RPBE//r2SCAN+rVV10 gives the reaction O(surface) + Cl2(g) → 2 Cl(surface) + 1/2 O2(g) on initially bare monoclinic ZrO2 (-111) surface after exchanging 6.8 O nm⁻² for 2 Cl apiece (surface unit cell of 1.33 nm²) (remark: not checked against measurements; a rebuilt layer, which a real surface needn't reach) a coverage-averaged reaction energy, 0 → this coverage of 0.24 eV.
RPA@PBEsol//r2SCAN+rVV10 gives the reaction HF(g) → HF(surface, split or whole) on initially bare AlN(10-10), after adsorbing 4.3 HF per nm² (0.93 nm² cell) (remark: not checked against measurements) a coverage-averaged reaction energy, 0 → this coverage of -3.61 eV.
r2SCAN+rVV10 predicts that the reaction 1/2 Cl2(g) → Cl(surface) on TiN(100) slab, initially bare, with Cl surface coverage of 2.8 atoms per square nanometre (surface unit cell of 0.71 nm²) (remark: not checked against measurements) has a coverage-averaged reaction energy, 0 → this coverage of -2.73 eV and an interval-averaged reaction energy (coverage from 1.4/nm² to the current coverage) of -2.62 eV.
RPBE//r2SCAN+rVV10 gives the reaction Cl(g) → Cl(surface) on Cl adsorbed on clean Ge(100)-p(2×2) with tilted dimers, 12.5 atoms/nm² (surface unit cell of 1.28 nm²) (remark: r2SCAN+rVV10 missed its lab check on metals; a rebuilt layer, which a real surface needn't reach) a coverage-averaged reaction energy, 0 → this coverage of -2.62 eV.
HSE06//r2SCAN+rVV10 predicts that the reaction O(surface) + 2 HF(g) → 2 F(surface) + H2O(g) on fluorinated wurtzite ZnO(0001), with 5.6 bridging F per nm², after replacing 5.5 O per nm² by 2 F each (1.08 nm² cell) (remark: not checked against measurements; the polar slab has an unscreened field) has a coverage-averaged reaction energy, 0 → this coverage of -1.54 eV and an interval-averaged reaction energy (coverage from 3.7/nm² to the current coverage) of -1.53 eV.
RPBE//r2SCAN+rVV10 predicts that the reaction H(g) → H(surface) on initially bare Cu(110), after adsorbing 22.3 H per nm² (0.72 nm² cell) (remark: r2SCAN+rVV10 missed its lab check) has a coverage-averaged reaction energy, 0 → this coverage of -2.14 eV.
rev-vdW-DF2//r2SCAN+rVV10 gives the reaction 1/2 I2(g) → I(surface) on aluminum (111) surface, bare before adsorption, with 4.8 × 10¹⁴ I atoms/cm² adsorbed (surface unit cell of 0.83 nm²) (remark: r2SCAN+rVV10 missed its lab check) a coverage-averaged reaction energy, 0 → this coverage of -1.39 eV and an interval-averaged reaction energy (coverage from 3.6/nm² to the current coverage) of -1.36 eV.
RPBE//r2SCAN+rVV10 gives the reaction O(surface) + 1/2 S2(g) → S(surface) + 1/2 O2(g) on initially bare anatase TiO2(101), after replacing 5.2 O per nm² by S (surface unit cell of 1.16 nm²) (remark: not checked against measurements) a coverage-averaged reaction energy, 0 → this coverage of 1.99 eV.
rev-vdW-DF2//r2SCAN+rVV10 gives the reaction O(surface) + H2S(g) → S(surface) + H2O(g) on rearranged form of bare monoclinic HfO2(001), after replacing 0.9 O per nm² by S (surface unit cell of 1.05 nm²) (remark: not checked against measurements) a coverage-averaged reaction energy, 0 → this coverage of -0.28 eV.
RPBE//r2SCAN+rVV10 gives the reaction 1/2 Cl2(g) → Cl(surface) on platinum (111) surface, bare before adsorption, with 5.0 × 10¹⁴ Cl atoms/cm² adsorbed (surface unit cell of 0.80 nm²) (remark: r2SCAN+rVV10 missed its lab check; r2SCAN+rVV10's magnetism here may be an artefact) a coverage-averaged reaction energy, 0 → this coverage of -0.85 eV and an interval-averaged reaction energy (coverage from 3.7/nm² to the current coverage) of -0.67 eV.
r2SCAN+rVV10 predicts that the reaction OH(surface) + 1/2 Cl2(g) → Cl(surface) + 1/2 O2(g) + 1/2 H2(g) on α-quartz SiO2(0001) surface bearing 9.7 geminal silanols per nm², with 3.5 OH per nm² then replaced by Cl (surface unit cell of 1.44 nm²) (remark: not checked against measurements) has a coverage-averaged reaction energy, 0 → this coverage of 1.98 eV.
r2SCAN+rVV10 predicts that the reaction HCl(g) → HCl(surface, split or whole) on initially clean bixbyite In2O3(111) after adsorption of 1.7 HCl/nm² (surface unit cell of 1.78 nm²) (remark: not checked against measurements) has a coverage-averaged reaction energy, 0 → this coverage of -2.67 eV and an interval-averaged reaction energy (coverage from 0.6/nm² to the current coverage) of -2.60 eV.